| crystal | functional | density [g/cc] | decomposition energy ΔEd (compound minus competing phases) [meV atom⁻¹] | cohesive energy [eV/atom] | N(EF) [per eV per atom] | observed |
|---|---|---|---|---|---|---|
| CrB-type CaSi | r²SCAN+rVV10 | 2.41 | -62 | 4.14 | 0.38 | density 2.39 g/cm³ (orthorhombic, 298 K) |